near-interface hydrogen interstitial in SiO2/4H-SiC(11-20), 2.2 Å deep in the amorphous SiO2 measured from interface #1, number of O bonds 1 for charge +1 e and 1 for charge -1 e | TASK (remark: one site in one model; shallow levels aren't counted; includes a wider rearrangement of the stack; the defect moves or rebonds away from this site; the H stays a proton, with its electrons on the stack's own atoms; its depth differs with its charge) | lowest-formation-energy charge state with the Fermi level at the valence band edge of 4H-SiC: 1 e | equilibrium defect charge with E_F aligned to the bottom of the conduction band of 4H-SiC: -1 e